First-principles data

At the r2SCAN+rVV10 level, w-ZnO:Mg with Mg at 58.3% of cation sites (stress-free, one quasi-random Mg28Zn20O48 cell, uniform polarization reversal through the layered hexagonal structure) shows a transition-state volume per cation of 22.80 Å³, a c/a (TS) of 1.387 and a calculated band-gap energy (at the transition state) of 2.73 eV.